Calculated properties

1. unpassivated Mo(110) surface, reaction RuCp2 → Ru(C5H5)* + C5H5* (dissociative adsorption), cell cross-section 1.12 nm² parallel to the surface: r2SCAN+rVV10 (remark: this method missed its lab check on barriers; a higher saddle may lie on the way; a lower path may exist; the saddle covers only a later part of the step) transition-state energy relative to the separated reactants -2.30 eV
2. a-GaZnO (Ga:Zn = 5:1), Ga atom (bonded to 4 O at 1.82 to 1.96 Å), no defects, quench #4: r2SCAN with semicore states (remark: such values missed their lab check; a learned potential made the glass) gallium-71 quadrupolar coupling C_Q 27.5 MHz
3. N-decorated V_O near the interface between amorphous Al2O3 and monolayer MoS2, 1.5 Å into the a-Al2O3 from interface 1: HSE06+D3(BJ) (remark: one site in one model) total spin magnetisation in charge state 0 1 μ_B, length of the shortest bond formed by the N atom, with Al, charge state 0 1.867 Å, IAO atomic charge of N for the defect in charge state 0 -0.77 e, highest Hirshfeld atomic spin density, on N, q = 0 0.77 μ_B
4. H at an interstitial site in amorphous In-Si oxide (In:Si = 14:1 at. ratio), average over 3 sites with 1 In around the site: DFT-HSE06 (remark: a learned potential made the glass; not checked against measurements; in r2SCAN it would probably ionise first at some sites) ΔE‡ of the lowest-barrier H hop among metals, defect charge -1 0.78 eV